Simulation summary

## Fe₄Mn (space group R3̄m)
LDA (VWN) results
mean density of states in a window of roughly ±0.2 eV centred on EF: 1.203 states/eV per atom
spin polarization near the Fermi level: 45.03 %
largest on-site spin moment: 1.985 μ_B

## Sc₄C₂F(112̄0) surface (space group R3̄m), 6.6 Å thick
HISS results
mean density of states in a window of roughly ±0.2 eV centred on EF: 0.408 states/eV per atom

## ZnIrY (space group Cmcm)
PBEsol results
mean density of states in a window of roughly ±0.2 eV centred on EF: 0.477 states/eV per atom
Hill shear modulus: 51.64 GPa
Hill Young's modulus EH: 136.8 GPa
Poisson's ratio from the Hill-averaged bulk and shear moduli: 0.324
longitudinal wave velocity of the polycrystalline aggregate: 4.365 km s⁻¹
transverse wave speed cT in a polycrystalline solid: 2.226 km s⁻¹

## ordered GaAs₀.₅Sb₀.₅(100) surface (space group P2₁), 3.8 Å thick
PBEsol results
mean density of states in a window of roughly ±0.2 eV centred on EF: 0.203 states/eV per atom

## Ni₂Pt₅Co₂Fe (space group P2/m)
PBEsol results
mean density of states in a window of roughly ±0.2 eV centred on EF: 1.076 states/eV per atom
spin polarization near the Fermi level: -54.82 %
Hill shear modulus: 113.7 GPa
Hill Young's modulus EH: 295.9 GPa
largest on-site spin moment: 2.979 μ_B
Poisson's ratio from the Hill-averaged bulk and shear moduli: 0.301

## Zn₄CuIr₃(100) surface (space group I4/mmm), 4.2 Å thick
PBEsol results
mean density of states in a window of roughly ±0.2 eV centred on EF: 0.820 states/eV per atom

## CuAg₈(001) surface (space group C2/m), 10.7 Å thick
PBEsol results
remark: doubtful
mean density of states in a window of roughly ±0.2 eV centred on EF: 0.295 states/eV per atom

## Ga₂ZnTi₅(100) surface (space group I4/mmm), 7.9 Å thick
r2SCAN results
mean density of states in a window of roughly ±0.2 eV centred on EF: 1.072 states/eV per atom

## Ga₆Ni₅(001) surface (space group Immm), 11.9 Å thick
r2SCAN results
mean density of states in a window of roughly ±0.2 eV centred on EF: 0.431 states/eV per atom

## AlPd, (110) thin film, thickness of about 10 Å, with substitution of the outermost Al by Ga
HSE06 results
remark: doubtful
mean density of states in a window of roughly ±0.2 eV centred on EF: 0.367 states/eV per atom

## GaAgLa₆(100) surface (space group I4/mmm), 5.3 Å thick
PBEsol results
mean density of states in a window of roughly ±0.2 eV centred on EF: 1.582 states/eV per atom

## V₅Se₄ (space group I4/m)
r²SCAN+SOC results
mean density of states in a window of roughly ±0.2 eV centred on EF: 0.701 states/eV per atom